First-principles data

Formula	Symmetry	Method	ΔHf [eV/atom]
hexagonal Ti₂Mo₃CrC₆	P-6m2	r2SCAN meta-GGA	-0.41
tetragonal Ni₃BeZn₂	P4/mmm	r2SCAN meta-GGA	-0.32
Cs4Te2Se3S	Pm	r2SCAN+rVV10	-1.03
Na3Ag2AuS3	Pnma	r2SCANh	-0.77
BaBe8As2P4	I-4m2	r2SCAN+rVV10	-0.46
monoclinic Mg₂GaO₂(BO₃)	C2/c	r2SCAN meta-GGA	-2.63
cubic CaPb₃Se₃S	Pm-3m	r2SCAN+rVV10	-1.07
trigonal CuTe₂	P-3m1	r2SCAN+D4	0.00
hexagonal Ba₅AgBi₃	P6₃/mcm	r2SCAN+rVV10	-1.02
In3GaN4	Cm	HSE06 hybrid DFT	-0.04
BeGa2O4	Pnma	r2SCAN meta-GGA	-2.27
triclinic Hg₈Mo₃O₁₃	P-1	r2SCAN+rVV10	-1.24
K2BaO	P4/nmm	r2SCAN meta-GGA	-1.32
rhombohedral AgNbO₃	R-3	r2SCAN meta-GGA	-2.08
SrCa3Sb4S8F4	P1	r2SCAN meta-GGA	-1.93
monoclinic Zn₄(NH₂)₄ClF₃	Cm	r2SCAN meta-GGA	-0.94